Calculated properties

When tetragonal MnSb$_{2}$Sc (P4/nmm) is calculated with DFT-r2SCAN, the states at the Fermi level is 0.24 per eV per atom.
We ran DFT-r2SCAN on orthorhombic Ga$_{5}$Ni$_{2}$Y (Immm) and found that its states at the Fermi level is 0.28 per eV per atom.
When tetragonal Hf$_{4}$In$_{3}$Mo (P4/mmm) is calculated with DFT-r2SCAN, the states at the Fermi level is 0.69 per eV per atom.
When tetragonal Ga$_{2}$Mg$_{6}$Sr (P4/mmm) is calculated with DFT-r2SCAN, the states at the Fermi level is 0.35 per eV per atom.
When tetragonal ordered Hf$_{0.5}$Ti$_{0.5}$N (I4$_{1}$/amd) is calculated with DFT-r2SCAN, the states at the Fermi level is 0.38 per eV per atom.
When UB2C (R-3m) is calculated with DFT-r2SCAN, the states at the Fermi level is 0.27 per eV per atom.
When La4RhPtTe2 (P2/m) is calculated with r2SCAN+rVV10, the states at the Fermi level is 0.75 per eV per atom.
When monoclinic AlFe (Cm) is calculated with DFT-r2SCAN, the states at the Fermi level is 0.36 per eV per atom.
When monoclinic Au$_{6}$Pd$_{2}$Y (C2/m) is calculated with DFT-r2SCAN, the states at the Fermi level is 0.27 per eV per atom.
We ran DFT-r2SCAN on orthorhombic CeMn2B6 (Immm) and found that its states at the Fermi level is 0.35 per eV per atom.
We ran DFT-r2SCAN on rhombohedral K$_{8}$Tl$_{11}$ (R$\bar{3}$c) and found that its states at the Fermi level is 0.32 per eV per atom.
We ran DFT-r2SCAN on orthorhombic BPdTi (Cmcm) and found that its states at the Fermi level is 0.46 per eV per atom.
When YMg2Co (Cmcm) is calculated with DFT-r2SCAN, the states at the Fermi level is 0.42 per eV per atom.
We ran DFT-r2SCAN on orthorhombic HfZn$_{3}$Zr (Cmcm) and found that its states at the Fermi level is 0.70 per eV per atom.
We ran DFT-r2SCAN on orthorhombic CrMnTa (Imma) and found that its states at the Fermi level is 1.00 per eV per atom.
We ran DFT-r2SCAN on Ir2AuBe3 (P4/mmm) and found that its states at the Fermi level is 0.17 per eV per atom.
We ran DFT-r2SCAN on Ni2InGa (P4/mmm) and found that its states at the Fermi level is 0.42 per eV per atom.
We ran DFT-r2SCAN on rhombohedral MnOs$_{3}$Zr$_{2}$ (R$\bar{3}$m) and found that its states at the Fermi level is 0.68 per eV per atom.
We ran DFT-r2SCAN on orthorhombic InPd (Cmcm) and found that its states at the Fermi level is 0.33 per eV per atom.
We ran r2SCAN+rVV10 on Sr2In2Bi3 (C2/m) and found that its states at the Fermi level is 0.19 per eV per atom.
When orthorhombic AgSc$_{2}$ (Cmcm) is calculated with DFT-r2SCAN, the states at the Fermi level is 1.20 per eV per atom.
We ran r2SCAN+rVV10 on monoclinic STeZr (Pm) and found that its states at the Fermi level is 0.50 per eV per atom.
We ran DFT-r2SCAN on cubic La$_{4}$PdZn (F$\bar{4}$3m) and found that its states at the Fermi level is 0.93 per eV per atom.
When tetragonal CuFe$_{3}$Pd$_{12}$ (P4/mmm) is calculated with DFT-r2SCAN, the states at the Fermi level is 0.70 per eV per atom.
We ran DFT-r2SCAN on monoclinic Ni$_{3}$Pt (C2/m) and found that its states at the Fermi level is 0.75 per eV per atom.
We ran DFT-r2SCAN on hexagonal Co$_{3}$Ru (P6$_{3}$/mmc) and found that its states at the Fermi level is 1.08 per eV per atom.
When monoclinic Co$_{3}$Er$_{2}$Ge$_{5}$ (C2/c) is calculated with DFT-r2SCAN, the states at the Fermi level is 0.40 per eV per atom.
We ran DFT-r2SCAN on tetragonal Al$_{4}$Ni$_{5}$Ti (P4/mmm) and found that its states at the Fermi level is 0.60 per eV per atom.
We ran DFT-r2SCAN on orthorhombic Ge$_{4}$La$_{2}$Pd$_{4}$Sr (Immm) and found that its states at the Fermi level is 0.63 per eV per atom.
When orthorhombic Co$_{2}$IrZr$_{6}$ (Immm) is calculated with DFT-r2SCAN, the states at the Fermi level is 0.87 per eV per atom.
We ran DFT-r2SCAN on cubic CuInPtZr (F$\bar{4}$3m) and found that its states at the Fermi level is 0.34 per eV per atom.
We ran DFT-r2SCAN on monoclinic Ga$_{2}$PdSr$_{2}$ (C2/m) and found that its states at the Fermi level is 0.60 per eV per atom.